Simulation summary

Within r²SCAN+U+rVV10, MnSO4·5H2O [P-1] is found to have an electron effective mass of 0.50 m₀.
cerium gadolinium tantalum oxide (CeGd2TaO7) [Cmcm, #63] was studied in r²SCAN+U, where its electron effective mass equals 1.90 m₀.
Within r²SCAN+rVV10, CsGe2Cl5 [I4/mcm, #140] is found to have an electron effective mass of 0.49 m₀.
Within r²SCAN, NaCuZrSe3 [Pnma] is found to have an electron effective mass of 0.94 m₀.